crystal  symmetry  case  experimental value  method  remark  result
orthorhombic SrCo$_{2}$GeO$_{6}$  Ama2, orthorhombic  -  -  r2SCAN+U  -  net magnetic moment μ 0.00 μB per atom
monoclinic PtHfTeSe$_{6}$  P2/m, monoclinic  -  -  r2SCAN+rVV10  -  ρ 7.33 g/cm³; decomposition energy ΔE$_{d}$ (compound minus competing phases) 86 meV atom⁻¹; cohesive energy of the solid 4.09 eV atom⁻¹
tetragonal Ti$_{2}$SnO$_{6}$  P4$_{2}$/mnm, tetragonal  -  -  r2SCAN+rVV10  -  ρ 5.26 g/cm³; decomposition energy ΔE$_{d}$ (compound minus competing phases) 35 meV atom⁻¹; cohesive energy of the solid 6.25 eV atom⁻¹
Gd2Mg2O5  P21/m  -  -  DFT-r2SCAN  -  V/N 13.0 A^3/atom
Ba2Sc2Se5  C2/c  -  -  DFT-r2SCAN  -  net magnetic moment μ 0.00 μB per atom
(10$\bar{1}$0)-oriented hexagonal CoNi$_{6}$Ga surface  P$\bar{6}$m2, hexagonal  -  -  DFT-PBEsol  -  surface energy 2.25 J m-2
trigonal Fe$_{4}$Al$_{2}$O$_{9}$  P$\bar{3}$c1, trigonal  -  -  DFT-HSE06  -  largest site-resolved magnetic moment 3.94 Bohr magnetons; net magnetization 0.00 T; energy change from FM to the most stable non-FM ordering -187 meV per magnetic atom
Sn2C  Cmcm  -  -  DFT-r2SCAN  -  computed band gap 0.00 eV
orthorhombic MgNb$_{2}$V$_{2}$O$_{8}$  P2$_{1}$2$_{1}$2, orthorhombic  -  -  r2SCAN+U  -  largest site-resolved magnetic moment 1.92 Bohr magnetons; net magnetization 0.00 T; energy change from FM to the most stable non-FM ordering -223.1 meV per magnetic atom
tetragonal SeO$_{2}$ (selenium dioxide)  P4$_{2}$/mbc, tetragonal  -  density = 4.161 g/cm³ (selenolite, tetragonal, 299 K, X-ray diffraction)  r2SCAN+rVV10  -  ρ 4.24 g/cm³; decomposition energy ΔE$_{d}$ (compound minus competing phases) -197 meV atom⁻¹; cohesive energy of the solid 3.55 eV atom⁻¹
orthorhombic LiZn$_{2}$CoMn$_{2}$O$_{8}$  Cmc2$_{1}$, orthorhombic  -  -  r2SCAN+U  -  net magnetic moment μ 0.00 μB per atom
tetragonal V$_{4}$Si  P4$_{2}$/m, tetragonal  -  -  DFT-r2SCAN  the magnetic order is undecided  net magnetic moment μ 0.05 μB per atom
cubic Ca$_{6}$TiO$_{8}$  Fm$\bar{3}$m, cubic  non-spin-polarized  -  DFT-r2SCAN  -  heat of formation -3.28 eV atom⁻¹
monoclinic MgVSi$_{2}$O$_{6}$  C2/c, monoclinic  -  -  r2SCAN+U  -  V/N 10.3 A^3/atom
rhombohedral Ba$_{3}$Ru$_{2}$O$_{9}$  R$\bar{3}$c, rhombohedral  -  -  DFT-r2SCAN  -  net magnetic moment μ 0.29 μB per atom
monoclinic Zn$_{4}$PF$_{5}$  P2$_{1}$, monoclinic  -  -  r2SCAN+rVV10  -  heat of formation -2.00 eV atom⁻¹
tetragonal Ti$_{7}$MnAl$_{24}$  P4/mmm, tetragonal  -  -  DFT-r2SCAN  -  ρ 3.47 g/cm³; decomposition energy ΔE$_{d}$ (compound minus competing phases) 18 meV atom⁻¹; cohesive energy of the solid 4.22 eV atom⁻¹; DOS at the Fermi level 0.40 per eV per atom
trigonal CoSb$_{2}$Te$_{5}$  P3, trigonal  -  -  r2SCAN+rVV10  -  net magnetic moment μ 0.00 μB per atom
monoclinic Cs$_{12}$GaGe$_{4}$NbS$_{18}$  Cm, monoclinic  -  -  r2SCAN+rVV10  -  modulus of rigidity 7 GPa; Young's modulus E 19 GPa
InAlN2  Pmc21  -  -  DFT-r2SCAN  -  ρ 5.52 g/cm³; cohesive energy of the solid 4.72 eV atom⁻¹
CrGe  P213  -  -  DFT-r2SCAN  -  B$_{0}$ 75 GPa
trigonal PtSiO$_{4}$  P$\bar{3}$1m, trigonal  -  -  DFT-r2SCAN  -  heat of formation -1.77 eV atom⁻¹
triclinic Pd$_{2}$Au$_{2}$MoTe$_{5}$  P$\bar{1}$, triclinic  -  -  r2SCAN+rVV10  -  V/N 23.6 A^3/atom
orthorhombic Y$_{2}$FeS$_{4}$  Cmc2$_{1}$, orthorhombic  -  -  r2SCAN+rVV10  -  net magnetic moment μ 0.00 μB per atom